{"compound": "anti-CdI2-type tantalum hemicarbide", "method": "r2SCAN+rVV10//rev-vdW-DF2", "remark": "not checked against measurements", "enthalpy of formation at 298 K (harmonic approximation) [eV atom⁻¹]": -0.726}
{"compound": "α-diniobium carbide", "space_group": "Pnma", "method": "rev-vdW-DF2", "remark": "not checked against measurements", "enthalpy of formation at 298 K (harmonic approximation) [eV atom⁻¹]": -0.561}
{"compound": "discandium carbide", "space_group": "P-3m1", "method": "r2SCAN+rVV10//rev-vdW-DF2", "remark": "not checked against measurements; counts from a magnetic state of an element, which rev-vdW-DF2 finds nonmagnetic", "enthalpy of formation at 298 K (harmonic approximation) [eV atom⁻¹]": -0.584}
{"compound": "TaN", "space_group": "P-62m", "method": "RPBE//rev-vdW-DF2", "remark": "not checked against measurements", "ΔH_f(298 K) from Ta(s) and N2(g, 1 bar), harmonic approximation [eV atom⁻¹]": -0.980}
{"compound": "CoBr2", "space_group": "P-3m1", "method": "optB88-vdW//rev-vdW-DF2", "remark": "not checked against measurements; open d shells are described poorly without a U", "ΔH_f(298 K) from Co(s) and Br2(g, 1 bar), harmonic approximation [eV atom⁻¹]": -0.577}
{"compound": "niobium pentabromide", "space_group": "Pnma", "method": "r2SCAN+rVV10//rev-vdW-DF2", "remark": "not checked against measurements", "ΔH_f(298 K) from Nb(s) and Br2(g, 1 bar), harmonic approximation [eV atom⁻¹]": -1.250}
{"compound": "Hf2Al3", "space_group": "Fdd2", "method": "optB88-vdW//rev-vdW-DF2", "enthalpy of formation at 298 K (harmonic approximation) [eV atom⁻¹]": -0.422}
{"compound": "Nb2P5", "space_group": "Pnma", "method": "RPBE//rev-vdW-DF2", "remark": "not checked against measurements", "formation enthalpy at 298 K including harmonic vibrational contributions, with solid Nb and black phosphorus as reference states [eV atom⁻¹]": -0.581}
{"compound": "CrB-type zirconium monosilicide", "method": "rev-vdW-DF2", "enthalpy of formation at 298 K (harmonic approximation) [eV atom⁻¹]": -0.934}
{"compound": "V4Zn5", "space_group": "I4/mmm", "method": "RPBE//rev-vdW-DF2", "remark": "not checked against measurements", "enthalpy of formation at 298 K (harmonic approximation) [eV atom⁻¹]": -0.042}
{"compound": "scandium monochloride", "space_group": "R-3m", "method": "RPBE//rev-vdW-DF2", "remark": "not checked against measurements; open d shells are described poorly without a U", "ΔH_f(298 K) from Sc(s) and Cl2(g, 1 bar), harmonic approximation [eV atom⁻¹]": -1.358}
{"compound": "Hf5Si4", "space_group": "P41212", "method": "rev-vdW-DF2", "enthalpy of formation at 298 K (harmonic approximation) [eV atom⁻¹]": -0.788}